1. Hf6Zr7AsN12 [P-6m2]: r2SCAN modulus of elasticity in shear 161 GPa, E 397 GPa
2. ScTi2N3 [Immm]: r2SCAN modulus of elasticity in shear 191 GPa, E 463 GPa
3. CsTi9AlSn2Sb4 [P-6m2]: r2SCAN+rVV10 modulus of elasticity in shear 17 GPa, E 44 GPa
4. LiGdCu8Sb6F48 [Fm-3m]: r2SCAN modulus of elasticity in shear 13 GPa, E 35 GPa
5. Cu3Sc2AlO6 [P-3m1]: r2SCAN modulus of elasticity in shear 55 GPa, E 147 GPa
6. Ba4In2Te2S5 [P4/mbm]: r2SCAN+rVV10 modulus of elasticity in shear 22 GPa, E 55 GPa
7. BaLa3SbTe3 [P4/mmm]: r2SCAN+rVV10 modulus of elasticity in shear 27 GPa, E 69 GPa
8. Cs2Ge2O3 [I213]: r2SCAN+rVV10 modulus of elasticity in shear 19 GPa, E 49 GPa
9. Ge4TeSe3 [R-3m]: r2SCAN+rVV10 modulus of elasticity in shear 21 GPa, E 51 GPa
10. Hf3Zn2N [Fd-3m]: r2SCAN modulus of elasticity in shear 51 GPa, E 135 GPa
11. NaNd2Co2Si2 [I4/mmm]: r2SCAN+rVV10 modulus of elasticity in shear 28 GPa, E 66 GPa
12. scrutinyite-type tin dioxide: r2SCAN+rVV10 modulus of elasticity in shear 91 GPa, E 239 GPa [experiment: SnO2 (P42/mnm): Young's modulus = 236 GPa (298 K); SnO2 (rutile, P42/mnm): shear modulus = 101.67 GPa (298 K, Hill average from single-crystal constants, ultrasonic pulse)]
13. Ti4Pd20AgAu11In4 [P2]: r2SCAN modulus of elasticity in shear 62 GPa, E 165 GPa
14. Sc8Hf2N9 [R-3m]: r2SCAN modulus of elasticity in shear 156 GPa, E 374 GPa
15. BiAlO3 [Pcca]: r2SCAN modulus of elasticity in shear 53 GPa, E 135 GPa
16. Cs2AgUBr6 [I4/m]: r2SCAN+rVV10 modulus of elasticity in shear 6 GPa, E 17 GPa
17. Be5Sb2Te4 [I41/amd]: r2SCAN modulus of elasticity in shear 41 GPa, E 99 GPa
18. Ag2HgSiTe2Se2 [C2]: r2SCAN+rVV10 modulus of elasticity in shear 12 GPa, E 32 GPa
19. Rb2CuAlAs2 [Ibam]: r2SCAN+rVV10 modulus of elasticity in shear 17 GPa, E 42 GPa
20. Co9Ti3Si16B2O50 [P-1]: r2SCAN+U+rVV10 modulus of elasticity in shear 38 GPa, E 99 GPa
21. KSrSc6Au8Ge8 [P31m]: r2SCAN modulus of elasticity in shear 39 GPa, E 100 GPa
22. tin sesquiselenide [C2/m]: r2SCAN+rVV10 modulus of elasticity in shear 11 GPa, E 29 GPa
23. TiGeO3 [R-3]: r2SCAN modulus of elasticity in shear 24 GPa, E 60 GPa
24. BaZr4Tc3As [P4/nmm]: r2SCAN modulus of elasticity in shear 28 GPa, E 69 GPa